DFT results

(CF4)(SF4) (Cmc21) by HSE06+D3 => average volume per atom 16 Å³/atom
La3CrS6 (Pnnm, #58) by r²SCAN => average volume per atom 23 Å³/atom